First-principles data

PdNiGe (space group No. 129), Fe$_{\mathrm{Pd}}$ center, 12.5% Fe doping by PBE → density of states within about 0.4 eV of the Fermi energy 0.318 states/eV per atom, spin polarization near the Fermi level -30.02 %, net spin magnetic moment per cell 1.337 Bohr magnetons, largest on-site spin moment 1.929 Bohr magnetons
Be$_{3}$Ni (space group No. 139), (100) facet, 4.7 Å thick film by PBE (remark: doubtful: it includes the strain energy of another functional's geometry) → surface energy σ 2.36 J m-2
Y$_{3}$In$_{2}$Ga$_{3}$N$_{8}$ (space group No. 8) by PBEsol → effective mass of electrons 0.16 mₑ
Nb$_{2}$CN (space group No. 6) by r2SCAN → density of states within about 0.4 eV of the Fermi energy 0.343 states/eV per atom
InAg$_{3}$ (space group No. 139) by PBE → density of states within about 0.2 eV of the Fermi energy 0.311 states/eV per atom, average Fermi velocity 11.55 10⁵ m/s
RuTiO4 (space group Cmmm), (010) surface, 13.3 Å film by r2SCAN (remark: doubtful) → work function Φ 6.06 eV
Ga$_{4}$Al$_{2}$P$_{5}$Sb (space group No. 1), neutral V$_{\mathrm{Ga}}$ center (site 2 of 4), pure-element reservoirs, 24-atom supercell by PET-OMat-S (machine-learned potential) → ΔE$_{f}$ 3.68 eV
NiCuAl$_{2}$ (space group No. 123), neutral Ni$_{\mathrm{Al}}$ center, calculated in a cell of 32 atoms by PBE → density of states within about 0.4 eV of the Fermi energy 0.324 states/eV per atom
zinc-blende HgSe (space group F-43m), (110) surface, 6.6 Å film by PBEsol → electron affinity (EA) 4.75 eV
In$_{2}$GaAs$_{2}$Sb (space group No. 156), (11$\bar{2}$0) facet, 4.3 Å thick film by r2SCAN+D4 → ionisation energy 5.25 eV
Li$_{2}$ClF (space group No. 123) by LDA → mean high-frequency relative permittivity 2.613, static refractive index n(0) averaged over directions 1.617, n$_{e}$ − n$_{o}$ -0.040
cinnabar cadmium(II) telluride (space group No. 152), (10$\bar{1}$0) facet, 9.1 Å thick film by r2SCAN → ionisation energy 5.25 eV [observed: CdTe (F-43m): ionisation energy 5.7 eV]